With LAK with a full core hole on r2SCAN geometries, we obtain for an O atom (neighbours Ga at 1.83 Å (which has 4 O), Zn at 1.86 Å (4 O), In at 2.17 Å (6 O); 2.95 Å from the defect) at an O vacancy (charge 0; the missing O was bonded to 2 In and 1 Zn; nearest metals In at 1.6 Å, In at 2.3 Å, Ga at 2.8 Å, Zn at 2.9 Å and Ga at 3.4 Å) in amorphous In-Ga-Zn oxide (In:Ga:Zn = 3:2:1) (1 eV broadening, energy scale calibrated to ZnO's measured peak) (remark: not checked against measurements; a learned potential made the glass) an O K-edge XANES peak height (absolute cross section, peak 1 of 4) of 1.07 Mb, an O K-edge XAS intensity at the top of peak 2 of 4 (as a cross section) of 0.84 Mb, an O K-edge XAS peak height (absolute cross section, 3rd of 4 peaks) of 0.41 Mb and an O K-edge XAS intensity at the top of peak 4 of 4 (as a cross section) of 0.36 Mb.

Calculations on an O atom (neighbours Ga at 1.79 Å (which has 4 O), Zn at 1.93 Å (4 O), Zn at 1.95 Å (5 O)) in amorphous 1:4:1 indium-gallium-zinc oxide (melt-quench model no. 7, without defects, 1 eV smearing, energy calibration from the experimental ZnO peak position) with r2SCAN with half a core hole (remark: not checked against measurements; a learned potential made the glass) yield an O K-edge XANES peak height (absolute cross section, peak 1 of 4) of 1.04 Mb, an O K-edge XAS intensity at the top of peak 2 of 4 (as a cross section) of 1.08 Mb, an O K-edge XAS peak height (absolute cross section, 3rd of 4 peaks) of 0.66 Mb and an O K-edge XAS intensity at the top of peak 4 of 4 (as a cross section) of 0.52 Mb.

Calculations on an O atom (neighbours In at 2.10 Å (which has 6 O), In at 2.18 Å (5 O), In at 2.21 Å (5 O), In at 2.24 Å (6 O)) in In2O3 (amorphous) (melt-quench model no. 7, without defects, 1 eV smearing, energy calibration from the experimental ZnO peak position) with r2SCAN with half a core hole (remark: not checked against measurements; a learned potential made the glass) yield an O K-edge XANES peak height (absolute cross section, peak 1 of 2) of 1.14 Mb and an O K-edge XAS intensity at the top of peak 2 of 2 (as a cross section) of 0.92 Mb.

With LAK with a full core hole on r2SCAN geometries, we obtain for an O atom (neighbours Ga at 1.83 Å (which has 4 O), In at 1.99 Å (4 O), Zn at 2.04 Å (4 O); 2.85 Å from the defect) at an O vacancy (charge 0; the missing O was bonded to 2 In and 1 Zn; nearest metals In at 1.8 Å, Zn at 2.1 Å, In at 2.5 Å, Ga at 3.1 Å and Ga at 3.6 Å) in amorphous InGaZnO4 of low density (5.24 g/cm³) (1 eV broadening, energy scale calibrated to ZnO's measured peak) (remark: not checked against measurements; a learned potential made the glass) an O K-edge XANES peak height (absolute cross section, peak 1 of 4) of 0.40 Mb, an O K-edge XAS intensity at the top of peak 2 of 4 (as a cross section) of 1.00 Mb, an O K-edge XAS peak height (absolute cross section, 3rd of 4 peaks) of 0.58 Mb and an O K-edge XAS intensity at the top of peak 4 of 4 (as a cross section) of 0.57 Mb.

With LAK with a full core hole on r2SCAN geometries, we obtain for an O atom (neighbours Ga at 1.85 Å (which has 4 O), Zn at 1.88 Å (4 O), Zn at 1.91 Å (4 O)) in a-GaZnO (Ga:Zn = 1:5) (melt-quench model no. 2, without defects, 1 eV smearing, energy calibration from the experimental ZnO peak position) (remark: not checked against measurements; a learned potential made the glass) an O K-edge XANES peak height (absolute cross section, peak 1 of 3) of 0.93 Mb, an O K-edge XAS intensity at the top of peak 2 of 3 (as a cross section) of 0.69 Mb and an O K-edge XAS peak height (absolute cross section, 3rd of 3 peaks) of 0.42 Mb.

With LAK with a full core hole on r2SCAN geometries, we obtain for an O atom (neighbours Ga at 1.89 Å (which has 4 O), Ga at 1.90 Å (4 O), Ga at 2.00 Å (5 O)) in a-GaZnO (Ga:Zn = 2:1) (melt-quench model no. 7, without defects, 1 eV smearing, energy calibration from the experimental ZnO peak position) (remark: not checked against measurements; a learned potential made the glass) an O K-edge XANES peak height (absolute cross section, peak 1 of 3) of 1.17 Mb, an O K-edge XAS intensity at the top of peak 2 of 3 (as a cross section) of 1.34 Mb and an O K-edge XAS peak height (absolute cross section, 3rd of 3 peaks) of 0.60 Mb.

Calculations on an O atom (neighbours Ga at 1.86 Å (which has 4 O), Ga at 1.88 Å (5 O), Ga at 2.10 Å (5 O)) in amorphous In-Ga oxide (In:Ga = 1:5) (defect-free, quenched sample 2, 1 eV broadening, energy scale calibrated to ZnO's measured peak) with r2SCAN with a full core hole (remark: not checked against measurements; a learned potential made the glass) yield an O K-edge XANES peak height (absolute cross section, peak 1 of 3) of 1.37 Mb, an O K-edge XAS intensity at the top of peak 2 of 3 (as a cross section) of 0.74 Mb and an O K-edge XAS peak height (absolute cross section, 3rd of 3 peaks) of 0.49 Mb.

With LAK with a full core hole on r2SCAN geometries, we obtain for an O atom (neighbours Zn at 1.94 Å (which has 4 O), In at 2.10 Å (6 O), In at 2.29 Å (5 O), In at 2.34 Å (5 O)) in a-InZnO (In:Zn = 5:1) (defect-free melt-quenched model 7, after rearrangement to a lower-energy configuration, 1 eV broadening, energies calibrated against the measured peak of ZnO) (remark: not checked against measurements; a learned potential made the glass) an O K-edge XANES peak height (absolute cross section, peak 1 of 3) of 0.93 Mb, an O K-edge XAS intensity at the top of peak 2 of 3 (as a cross section) of 0.69 Mb and an O K-edge XAS peak height (absolute cross section, 3rd of 3 peaks) of 0.64 Mb.

With LAK with a full core hole on r2SCAN geometries, we obtain for an O atom (neighbours In at 2.08 Å (which has 5 O), In at 2.20 Å (6 O), In at 2.22 Å (5 O), In at 2.34 Å (5 O); 2.47 Å from the defect) at an O vacancy (charge +2; the missing O was bonded to 3 In and 1 Zn; nearest metals In at 2.2 Å, In at 2.4 Å, Zn at 2.7 Å, In at 2.7 Å and Zn at 2.9 Å) in amorphous 3:1:1 indium-gallium-zinc oxide (broadened by 1 eV, energy scale aligned to the experimental peak of ZnO) (remark: not checked against measurements; a learned potential made the glass) an O K-edge XANES peak height (absolute cross section, peak 1 of 4) of 1.12 Mb, an O K-edge XAS intensity at the top of peak 2 of 4 (as a cross section) of 0.73 Mb, an O K-edge XAS peak height (absolute cross section, 3rd of 4 peaks) of 0.58 Mb and an O K-edge XAS intensity at the top of peak 4 of 4 (as a cross section) of 0.46 Mb.

With r2SCAN with a full core hole, we obtain for an O atom (neighbours Ga at 1.94 Å (which has 5 O), Zn at 2.04 Å (4 O), Zn at 2.13 Å (4 O), In at 2.16 Å (4 O); 2.65 Å from the defect) at an O vacancy (charge 0; the missing O was bonded to 3 In and 1 Zn; nearest metals In at 1.8 Å, In at 2.0 Å, Zn at 2.1 Å, In at 2.6 Å and Ga at 3.3 Å) in amorphous 2:1:1 indium-gallium-zinc oxide (broadened by 1 eV, energy scale aligned to the experimental peak of ZnO) (remark: not checked against measurements; a learned potential made the glass) an O K-edge XANES peak height (absolute cross section, peak 1 of 4) of 1.03 Mb, an O K-edge XAS intensity at the top of peak 2 of 4 (as a cross section) of 0.74 Mb, an O K-edge XAS peak height (absolute cross section, 3rd of 4 peaks) of 0.45 Mb and an O K-edge XAS intensity at the top of peak 4 of 4 (as a cross section) of 0.59 Mb.

Calculations on an O atom (of a hydroxyl; neighbours Zn at 1.89 Å (which has 4 O), Zn at 1.94 Å (4 O), Zn at 2.05 Å (4 O); H at 1.060 Å; 1.06 Å from the defect) at interstitial H (charge +1; as a hydroxyl; nearest metals Zn at 2.4 Å, Zn at 2.4 Å, Zn at 2.5 Å, Zn at 2.6 Å and In at 2.6 Å) in a-InZnO (In:Zn = 1:2) (broadened by 1 eV, energy scale aligned to the experimental peak of ZnO) with LAK with a full core hole on r2SCAN geometries (remark: not checked against measurements; a learned potential made the glass) yield an O K-edge XANES peak height (absolute cross section, peak 1 of 3) of 1.04 Mb, an O K-edge XAS intensity at the top of peak 2 of 3 (as a cross section) of 1.39 Mb and an O K-edge XAS peak height (absolute cross section, 3rd of 3 peaks) of 0.49 Mb.

With r2SCAN with half a core hole, we obtain for an O atom (neighbours Ga at 1.90 Å (which has 6 O), Ga at 1.93 Å (5 O), In at 2.06 Å (6 O)) in a-InGaO (In:Ga = 2:1) (melt-quench model no. 2, without defects, 1 eV smearing, energy calibration from the experimental ZnO peak position) (remark: not checked against measurements; a learned potential made the glass) an O K-edge XANES peak height (absolute cross section, peak 1 of 3) of 0.87 Mb, an O K-edge XAS intensity at the top of peak 2 of 3 (as a cross section) of 0.86 Mb and an O K-edge XAS peak height (absolute cross section, 3rd of 3 peaks) of 1.09 Mb.

Calculations on an O atom (neighbours Zn at 1.93 Å (which has 4 O), Zn at 1.95 Å (4 O), Zn at 2.00 Å (4 O), In at 2.22 Å (5 O)) in amorphous In-Ga-Zn oxide (In:Ga:Zn = 2:1:3) (defect-free, quenched sample 5, 1 eV broadening, energy scale calibrated to ZnO's measured peak) with r2SCAN with half a core hole (remark: not checked against measurements; a learned potential made the glass) yield an O K-edge XANES peak height (absolute cross section, peak 1 of 3) of 0.90 Mb, an O K-edge XAS intensity at the top of peak 2 of 3 (as a cross section) of 1.06 Mb and an O K-edge XAS peak height (absolute cross section, 3rd of 3 peaks) of 0.88 Mb.

Calculations on an O atom (neighbours Zn at 1.92 Å (which has 4 O), In at 2.06 Å (5 O), In at 2.18 Å (5 O), In at 2.59 Å (4 O); 3.6 Å from the defect) at an O vacancy (charge 0; the missing O was bonded to 2 In, 1 Ga and 1 Zn; nearest metals In at 1.7 Å, In at 1.9 Å, Zn at 2.6 Å, Ga at 3.2 Å and Ga at 3.3 Å) in amorphous 5:1:3 indium-gallium-zinc oxide (broadened by 1 eV, energy scale aligned to the experimental peak of ZnO) with LAK with a full core hole on r2SCAN geometries (remark: not checked against measurements; a learned potential made the glass) yield an O K-edge XANES peak height (absolute cross section, peak 1 of 4) of 0.83 Mb, an O K-edge XAS intensity at the top of peak 2 of 4 (as a cross section) of 0.61 Mb, an O K-edge XAS peak height (absolute cross section, 3rd of 4 peaks) of 0.66 Mb and an O K-edge XAS intensity at the top of peak 4 of 4 (as a cross section) of 0.36 Mb.

Calculations on an O atom (neighbours Ga at 1.85 Å (which has 4 O), Ga at 1.92 Å (4 O), Ga at 2.01 Å (5 O), Zn at 2.22 Å (4 O); 2.58 Å from the defect) at an O vacancy (charge +2; the missing O was bonded to 1 Ga and 3 Zn; nearest metals Ga at 2.1 Å, Zn at 2.2 Å, Zn at 2.2 Å, Zn at 2.2 Å and Ga at 3.0 Å) in a-GaZnO (Ga:Zn = 1:1) (broadened by 1 eV, energy scale aligned to the experimental peak of ZnO) with LAK with a full core hole on r2SCAN geometries (remark: not checked against measurements; a learned potential made the glass; includes a lasting rearrangement of the glass) yield an O K-edge XANES peak height (absolute cross section, peak 1 of 3) of 1.36 Mb, an O K-edge XAS intensity at the top of peak 2 of 3 (as a cross section) of 0.81 Mb and an O K-edge XAS peak height (absolute cross section, 3rd of 3 peaks) of 0.97 Mb.

With LAK with a full core hole on r2SCAN geometries, we obtain for an O atom (neighbours Ga at 1.85 Å (which has 4 O), Zn at 2.04 Å (4 O), In at 2.07 Å (5 O); 1.38 Å from the defect) at an O vacancy (charge +2; the missing O was bonded to 2 In and 1 Ga; nearest metals Ga at 2.0 Å, In at 2.4 Å, In at 2.4 Å, Zn at 3.1 Å and Ga at 3.3 Å) in amorphous In-Ga-Zn oxide (In:Ga:Zn = 2:1:2) (1 eV broadening, energy scale calibrated to ZnO's measured peak) (remark: not checked against measurements; a learned potential made the glass) an O K-edge XANES peak height (absolute cross section, peak 1 of 4) of 0.84 Mb, an O K-edge XAS intensity at the top of peak 2 of 4 (as a cross section) of 0.83 Mb, an O K-edge XAS peak height (absolute cross section, 3rd of 4 peaks) of 0.48 Mb and an O K-edge XAS intensity at the top of peak 4 of 4 (as a cross section) of 0.57 Mb.

Calculations on an O atom (neighbours Ga at 1.88 Å (which has 5 O), In at 2.08 Å (6 O), In at 2.22 Å (6 O)) in amorphous In-Ga-Zn oxide (In:Ga:Zn = 4:2:3) (defect-free, quenched sample 5, 1 eV broadening, energy scale calibrated to ZnO's measured peak) with LAK with a full core hole on r2SCAN geometries (remark: not checked against measurements; a learned potential made the glass) yield an O K-edge XANES peak height (absolute cross section, peak 1 of 3) of 0.79 Mb, an O K-edge XAS intensity at the top of peak 2 of 3 (as a cross section) of 1.05 Mb and an O K-edge XAS peak height (absolute cross section, 3rd of 3 peaks) of 0.42 Mb.

Calculations on an O atom (neighbours In at 2.17 Å (which has 5 O), In at 2.18 Å (4 O), In at 2.26 Å (6 O), In at 2.30 Å (6 O); 3.77 Å from the defect) at an O vacancy (charge 0; the missing O was bonded to 2 In and 1 Zn; nearest metals In at 1.5 Å, In at 1.9 Å, Zn at 2.1 Å, Zn at 3.6 Å and In at 3.6 Å) in a-InZnO (In:Zn = 2:1) (broadened by 1 eV, energy scale aligned to the experimental peak of ZnO) with r2SCAN with a full core hole (remark: not checked against measurements; a learned potential made the glass; includes a lasting rearrangement of the glass) yield an O K-edge XANES peak height (absolute cross section, peak 1 of 2) of 1.03 Mb and an O K-edge XAS intensity at the top of peak 2 of 2 (as a cross section) of 0.81 Mb.

Calculations on an O atom (neighbours In at 2.06 Å (which has 5 O), In at 2.09 Å (6 O), In at 2.11 Å (5 O)) in a-InGaO (In:Ga = 3:1) (melt-quench model no. 6, without defects, 1 eV smearing, energy calibration from the experimental ZnO peak position) with r2SCAN with a full core hole (remark: not checked against measurements; a learned potential made the glass) yield an O K-edge XANES peak height (absolute cross section, peak 1 of 2) of 1.13 Mb and an O K-edge XAS intensity at the top of peak 2 of 2 (as a cross section) of 0.80 Mb.

Calculations on an O atom (neighbours Ga at 1.88 Å (which has 4 O), Ga at 1.93 Å (5 O), Zn at 2.17 Å (5 O), In at 2.29 Å (6 O)) in amorphous 2:3:1 indium-gallium-zinc oxide (melt-quench model no. 5, without defects, 1 eV smearing, energy calibration from the experimental ZnO peak position) with r2SCAN with a full core hole (remark: not checked against measurements; a learned potential made the glass) yield an O K-edge XANES peak height (absolute cross section, peak 1 of 3) of 0.98 Mb, an O K-edge XAS intensity at the top of peak 2 of 3 (as a cross section) of 0.90 Mb and an O K-edge XAS peak height (absolute cross section, 3rd of 3 peaks) of 0.39 Mb.

With LAK with a full core hole on r2SCAN geometries, we obtain for an O atom (neighbours Zn at 1.90 Å (which has 4 O), Zn at 1.97 Å (4 O), In at 2.11 Å (6 O)) in amorphous 1:3:6 indium-gallium-zinc oxide (melt-quench model no. 8, without defects, 1 eV smearing, energy calibration from the experimental ZnO peak position) (remark: not checked against measurements; a learned potential made the glass) a cross-section at the top of the only O K-edge NEXAFS peak of 0.99 Mb.

Calculations on an O atom (neighbours Ga at 1.85 Å (which has 4 O), Zn at 1.93 Å (4 O), In at 2.12 Å (4 O); 2.63 Å from the defect) at an O vacancy (charge +2; the missing O was bonded to 2 Ga; nearest metals Ga at 1.6 Å, Ga at 2.7 Å, Zn at 2.8 Å, Ga at 3.1 Å and In at 3.5 Å) in amorphous 1:3:2 indium-gallium-zinc oxide (broadened by 1 eV, energy scale aligned to the experimental peak of ZnO) with LAK with a full core hole on r2SCAN geometries (remark: not checked against measurements; a learned potential made the glass; includes a lasting rearrangement of the glass) yield an O K-edge XANES peak height (absolute cross section, peak 1 of 3) of 1.02 Mb, an O K-edge XAS intensity at the top of peak 2 of 3 (as a cross section) of 0.76 Mb and an O K-edge XAS peak height (absolute cross section, 3rd of 3 peaks) of 0.46 Mb.

With r2SCAN with half a core hole, we obtain for the mean spectrum of 8 random O atoms in amorphous In-Ga oxide (In:Ga = 1:2) (defect-free, quenched sample 4, 1 eV broadening, energy scale calibrated to ZnO's measured peak) (remark: not checked against measurements; a learned potential made the glass) an O K-edge XANES peak height (absolute cross section, peak 1 of 2) of 0.97 Mb and an O K-edge XAS intensity at the top of peak 2 of 2 (as a cross section) of 0.84 Mb.

Calculations on an O atom (neighbours Ga at 1.89 Å (which has 4 O), Ga at 1.93 Å (4 O), Ga at 1.98 Å (4 O); 2.02 Å from the defect) at an O vacancy (charge +2; the missing O was bonded to 3 Ga; nearest metals Ga at 2.3 Å, Ga at 2.3 Å, Ga at 2.5 Å, Ga at 3.1 Å and Ga at 3.1 Å) in Ga2O3 (amorphous) (broadened by 1 eV, energy scale aligned to the experimental peak of ZnO) with r2SCAN with half a core hole (remark: not checked against measurements; a learned potential made the glass) yield an O K-edge XANES peak height (absolute cross section, peak 1 of 3) of 1.20 Mb, an O K-edge XAS intensity at the top of peak 2 of 3 (as a cross section) of 1.35 Mb and an O K-edge XAS peak height (absolute cross section, 3rd of 3 peaks) of 0.50 Mb.

Calculations on the mean spectrum of 8 random O atoms in amorphous Ga-Zn oxide (Ga:Zn = 1:2) (defect-free, quenched sample 6, 1 eV broadening, energy scale calibrated to ZnO's measured peak) with r2SCAN with a full core hole (remark: not checked against measurements; a learned potential made the glass) yield a cross-section at the top of the only O K-edge NEXAFS peak of 1.13 Mb.

Calculations on an O atom (neighbours In at 2.08 Å (which has 5 O), In at 2.10 Å (6 O), In at 2.13 Å (5 O); 2.38 Å from the defect) at an O vacancy (charge +2; the missing O was bonded to 3 In and 1 Ga; nearest metals In at 2.1 Å, Ga at 2.2 Å, In at 2.3 Å, In at 2.6 Å and Ga at 3.4 Å) in amorphous In-Ga oxide (In:Ga = 1:1) (1 eV broadening, energy scale calibrated to ZnO's measured peak) with r2SCAN with a full core hole (remark: not checked against measurements; a learned potential made the glass) yield an O K-edge XANES peak height (absolute cross section, peak 1 of 3) of 1.16 Mb, an O K-edge XAS intensity at the top of peak 2 of 3 (as a cross section) of 0.54 Mb and an O K-edge XAS peak height (absolute cross section, 3rd of 3 peaks) of 0.67 Mb.

With r2SCAN with a full core hole, we obtain for an O atom (neighbours Zn at 2.01 Å (which has 4 O), In at 2.09 Å (5 O), In at 2.14 Å (6 O)) in amorphous 3:1:2 indium-gallium-zinc oxide (melt-quench model no. 7, without defects, 1 eV smearing, energy calibration from the experimental ZnO peak position) (remark: not checked against measurements; a learned potential made the glass) an O K-edge XANES peak height (absolute cross section, peak 1 of 3) of 1.00 Mb, an O K-edge XAS intensity at the top of peak 2 of 3 (as a cross section) of 0.84 Mb and an O K-edge XAS peak height (absolute cross section, 3rd of 3 peaks) of 0.47 Mb.

With r2SCAN with half a core hole, we obtain for an O atom (neighbours Ga at 1.85 Å (which has 4 O), Ga at 1.87 Å (4 O), In at 2.05 Å (5 O)) in amorphous 2:2:1 indium-gallium-zinc oxide (melt-quench model no. 8, without defects, 1 eV smearing, energy calibration from the experimental ZnO peak position) (remark: not checked against measurements; a learned potential made the glass) an O K-edge XANES peak height (absolute cross section, peak 1 of 3) of 0.74 Mb, an O K-edge XAS intensity at the top of peak 2 of 3 (as a cross section) of 1.34 Mb and an O K-edge XAS peak height (absolute cross section, 3rd of 3 peaks) of 0.53 Mb.

Calculations on an O atom (of a hydroxyl; neighbours Zn at 2.07 Å (which has 4 O), Zn at 2.07 Å (4 O), Zn at 2.07 Å (4 O); H at 0.987 Å; 0.99 Å from the defect) at interstitial H (charge +1; as a hydroxyl; nearest metals Zn at 2.3 Å, Zn at 2.3 Å, Zn at 2.6 Å, Zn at 2.9 Å and In at 3.0 Å) in a-InZnO (In:Zn = 1:1) (broadened by 1 eV, energy scale aligned to the experimental peak of ZnO) with LAK with a full core hole on r2SCAN geometries (remark: not checked against measurements; a learned potential made the glass) yield an O K-edge XANES peak height (absolute cross section, peak 1 of 2) of 1.55 Mb and an O K-edge XAS intensity at the top of peak 2 of 2 (as a cross section) of 0.45 Mb.

With LAK with a full core hole on r2SCAN geometries, we obtain for an O atom (neighbours Ga at 1.81 Å (which has 4 O), Ga at 1.85 Å (4 O), Zn at 1.99 Å (4 O)) in amorphous Ga-Zn oxide (Ga:Zn = 5:1) (defect-free, quenched sample 2, 1 eV broadening, energy scale calibrated to ZnO's measured peak) (remark: not checked against measurements; a learned potential made the glass) an O K-edge XANES peak height (absolute cross section, peak 1 of 4) of 1.03 Mb, an O K-edge XAS intensity at the top of peak 2 of 4 (as a cross section) of 0.98 Mb, an O K-edge XAS peak height (absolute cross section, 3rd of 4 peaks) of 0.72 Mb and an O K-edge XAS intensity at the top of peak 4 of 4 (as a cross section) of 0.47 Mb.

Calculations on an O atom (neighbours In at 2.12 Å (which has 5 O), In at 2.18 Å (5 O), In at 2.19 Å (5 O), In at 2.23 Å (6 O); 2.71 Å from the defect) at an O vacancy (charge +2; the missing O was bonded to 2 In, 1 Ga and 1 Zn; nearest metals In at 2.3 Å, In at 2.5 Å, Ga at 2.5 Å, Zn at 2.5 Å and In at 3.3 Å) in amorphous In-Ga-Zn oxide (In:Ga:Zn = 1:2:1) (1 eV broadening, energy scale calibrated to ZnO's measured peak) with r2SCAN with half a core hole (remark: not checked against measurements; a learned potential made the glass) yield an O K-edge XANES peak height (absolute cross section, peak 1 of 2) of 1.10 Mb and an O K-edge XAS intensity at the top of peak 2 of 2 (as a cross section) of 0.88 Mb.

Calculations on an O atom (neighbours Zn at 2.00 Å (which has 4 O), Zn at 2.11 Å (4 O), In at 2.15 Å (6 O), In at 2.21 Å (5 O)) in amorphous In-Zn oxide (In:Zn = 1:5) (defect-free, quenched sample 5, 1 eV broadening, energy scale calibrated to ZnO's measured peak) with r2SCAN with a full core hole (remark: not checked against measurements; a learned potential made the glass) yield an O K-edge XANES peak height (absolute cross section, peak 1 of 3) of 0.77 Mb, an O K-edge XAS intensity at the top of peak 2 of 3 (as a cross section) of 0.68 Mb and an O K-edge XAS peak height (absolute cross section, 3rd of 3 peaks) of 1.08 Mb.